Calculated properties

We ran LAK on r2SCAN geometries on a Ga atom (bonded to 4 O; 3.39 Å from the defect) at an O vacancy holding two H (charge 0; as two H on metals; the missing O was bonded to 3 In and 1 Zn; nearest metals In at 1.8 Å, Zn at 2.0 Å, In at 2.2 Å, In at 2.6 Å and Ga at 3.5 Å) in non-crystalline InGaZnO4 (remark: such values missed their lab check; a learned potential made the glass; includes a lasting rearrangement of the glass) and found that its NQCC C_Q for Ga-71 is 15.9 MHz.
We ran LAK on r2SCAN geometries on a Ga atom (bonded to 4 O; 2.60 Å from the defect) at interstitial H (charge -1; as H on metal; nearest metals In at 1.7 Å, Ga at 2.5 Å, Ga at 2.6 Å, Zn at 3.2 Å and Ga at 3.3 Å) in In-Ga-Zn oxide (amorphous, 2:2:1 metal atomic ratio) (remark: such values missed their lab check; a learned potential made the glass; usually not the lowest form at this charge; includes a lasting rearrangement of the glass) and found that its NQCC C_Q for Ga-71 is 17.4 MHz.
When a Ga atom (bonded to 4 O; to 5 O without the defect; 3.67 Å from the defect) at an O vacancy holding one H (charge +1; as H on metal; the missing O was bonded to 3 Ga; nearest metals Ga at 1.7 Å, Ga at 1.9 Å, Ga at 2.1 Å, Ga at 3.3 Å and Ga at 3.4 Å) in non-crystalline Ga2O3 is calculated with r²SCAN (remark: such values missed their lab check; a learned potential made the glass), the NQCC C_Q for Ga-71 is 17.4 MHz and the asymmetry parameter η of the electric field gradient tensor is 0.25.
When a Ga atom (bonded to 5 O; to 4 O without the defect; 2.57 Å from the defect) at interstitial H (charge -1; as a hydroxyl; nearest metals Zn at 2.4 Å, Ga at 2.6 Å, Ga at 2.7 Å, Zn at 3.0 Å and Ga at 3.0 Å) in amorphous In-Ga-Zn oxide (In:Ga:Zn = 1:1:2) is calculated with r²SCAN (remark: such values missed their lab check; a learned potential made the glass; metals trap two of the electrons, and in HSE06 such forms are almost never as stable as charge +1), the NQCC C_Q for Ga-71 is 11.3 MHz and the asymmetry parameter η of the electric field gradient tensor is 0.34.
When a Ga atom (bonded to 4 O at 1.82 to 1.87 Å) in In-Ga-O in the amorphous phase (In:Ga at. ratio 3:1) (melt-quench model no. 4, without defects) is calculated with r²SCAN (remark: such values missed their lab check; a learned potential made the glass), the NQCC C_Q for Ga-71 is 9.2 MHz and the asymmetry parameter η of the electric field gradient tensor is 0.56.
We ran r²SCAN on a Ga atom (bonded to 4 O at 1.81 to 1.86 Å) in amorphous Ga-Zn oxide (Ga:Zn = 5:1) (defect-free, quenched sample 2) (remark: such values missed their lab check; a learned potential made the glass) and found that its NQCC C_Q for Ga-71 is -16.5 MHz and its asymmetry parameter η of the electric field gradient tensor is 0.27.
We ran r²SCAN on a Ga atom (bonded to 5 O; to 4 O without the defect; 2.64 Å from the defect) at interstitial H (charge -1; as a hydroxyl; nearest metals Ga at 2.5 Å, In at 2.6 Å, Ga at 2.6 Å, In at 2.8 Å and Ga at 2.9 Å) in In-Ga-O in the amorphous phase (In:Ga at. ratio 1:2) (remark: such values missed their lab check; a learned potential made the glass; metals trap two of the electrons, and in HSE06 such forms are almost never as stable as charge +1; includes a lasting rearrangement of the glass; the sign means little, as η is near 1) and found that its NQCC C_Q for Ga-71 is -25.6 MHz and its asymmetry parameter η of the electric field gradient tensor is 0.91.
When a Ga atom (bonded to 4 O; 3.78 Å from the defect) at an O vacancy (charge +2; the missing O was bonded to 2 Ga and 1 Zn; nearest metals Zn at 2.7 Å, Ga at 2.7 Å, Ga at 3.1 Å, Zn at 3.7 Å and Ga at 3.8 Å) in Ga-Zn-O in the amorphous phase (Ga:Zn at. ratio 1:1) is calculated with HSE06 on r2SCAN geometries (remark: such values missed their lab check; a learned potential made the glass), the NQCC C_Q for Ga-71 is -14.0 MHz.
When a Ga atom (neighbours O at 1.84, 2.00, 2.00 and 2.05 Å; H at 1.64 Å; nearest metal In at 3.29 Å; 1.64 Å from the defect) at an O vacancy holding one H (charge -1; as H on metal; the missing O was bonded to 1 In and 2 Ga; nearest metals In at 1.5 Å, Ga at 1.7 Å, Ga at 2.7 Å, Ga at 3.5 Å and In at 3.7 Å) in In-Ga-O in the amorphous phase (In:Ga at. ratio 1:1) is calculated with r²SCAN (remark: such values missed their lab check; a learned potential made the glass; metals trap two of the electrons, and in HSE06 such forms are almost never as stable as charge +1), the NQCC C_Q for Ga-71 is 13.3 MHz and the asymmetry parameter η of the electric field gradient tensor is 0.75.